Calculations on a slab model of the monoclinic ZrO2 (-111) surface (P21/c, free-standing, 6 cation layers) (Zr-site Mg doping in the outermost metal layer, 1 Mg and 1 vacant O site per 44 Å² of film, uncapped) with LDA on r²SCAN+rVV10 geometries (remark: the same calculation in r2SCAN+rVV10 missed its lab check) yield a dopant segregation energy referenced to the mid-film site, negative when segregation is favored of -1.729 eV per Mg.